First-principles data

DFT-PBEsol gives MnBiSbO6 (space group P312) (remark: doubtful) an enthalpy of formation of -1.2 eV atom⁻¹.